Crystal  System  Functional  Remark  Energy change on filling the oxygen vacancy from ½Cl2 (charge 0 before and +1 after, Fermi level at the conduction band edge, negative if favourable) [eV]  Energy change on filling the oxygen vacancy from ½Cl2 (charge +2 before and +1 after, Fermi level at the conduction band edge, negative if favourable) [eV]
chlorine-on-oxygen substitutional defect in InGaZnO4 (amorphous, low density, 4.75 g/cm³)  at an O site originally bonded to Ga at 1.80 Å, Zn at 1.91 Å, Zn at 2.10 Å  HISS  a learned potential made the glass; not checked against measurements; one site in one model  -1.91  -4.64